- bare Ru(0001) versus 4H-SiC(0001), with one OH on each top Si atom, initial uptake of tricarbonyl(trimethylenemethane)ruthenium after the inhibitor (dimethylamino)trimethylsilane (100 Pa; a full layer wherever it stays), precursor at 10 Pa: transition-state theory on rev-vdW-DF2//r2SCAN+rVV10 (no better than guessing on published processes) (remark: this method missed its lab check on sticking probabilities; first steps on ideal surfaces, not a film's selectivity; this approach missed its lab check on selectivity; uptake on Ru(0001) is rough; uptake on hydroxylated SiC may be too high) log10 of the uptake rate on Ru(0001) over that on hydroxylated SiC (150 °C) 3.6, log10 of the uptake rate on Ru(0001) over that on hydroxylated SiC (250 °C) 2.6, log10 of the uptake rate on Ru(0001) over that on hydroxylated SiC (350 °C) 1.9